## rubidium tantalum niobium oxide (Rb2TaNbO6) (Fm-3m)
MACE-MPA-0 (machine-learned potential) results
longitudinal speed of sound in a polycrystal: 6.968 km/s
transverse speed of sound in a polycrystal: 4.144 km/s
elastic Debye temperature: 571.5 K

## SrInVO4 (I4mm), at 5 GPa
DFT (r2SCAN) results
remark: doubtful: the cells may be in different spin or electronic states, so their differences needn't come from the stated change
volume: 12.6 Å³/atom

## PdNiGeSi (Pmc2_1), +1% equibiaxial strain in (001)
DFT-PBE results
lattice constant a: 3.483 Å
lattice constant b: 6.125 Å
lattice constant c: 5.452 Å
density: 7.591 g/cm³
mean distance to the nearest neighbour: 2.381 Å
shortest distance from Ni to its first shell of neighbours: 2.363 Å

## lead ruthenium tin oxide (PbRu2SnO6) (P4/mmm), under 4 GPa
DFT (LDA) results
change in volume: -1.732 %

## Sc3B5N8 (C2)
DFT-PBE results
density: 3.038 g/cm³
mean distance to the nearest neighbour: 1.576 Å
lattice constant a: 12.55 Å
lattice constant b: 4.674 Å
lattice constant c: 5.702 Å
β of the conventional cell: 100.3 °

## copper nickel titanium sulfide (Cu2NiTi3S8) (R-3m), +0.8% equibiaxial strain in (0001)
DFT-PBE results
density of states within about 0.4 eV of the Fermi level: 0.412 states/eV per atom
spin polarisation near the Fermi level: 11.71 %
largest spin moment on one atom: 0.816 μB
energy relative to the unstrained cell: 0.933 meV/atom
mean in-plane stress, positive in tension: 1.171 GPa

## B6N5Sb (R32)
rev-vdW-DF2 results
formation energy: -0.38 eV/atom

## CdZnP2S6 (C2), -2% biaxial strain in the (001) plane
PBE+D3(BJ) results
volume: 19.8 Å³/atom